| Compound | System | Functional | Remark | C_Q (e²qQ/h) of ¹¹⁵In [MHz] |
|---|---|---|---|---|
| a-InGaZnO$_4$ model prepared by cooling at 3 K/ps | In atom (bonded to 5 O at 2.06 to 2.23 Å), pristine structure from quench run 2 | LAK on r²SCAN geometries | such values missed their lab check, which had only other elements; a learned potential made the glass; the sign means little, as η is near 1 | 232 |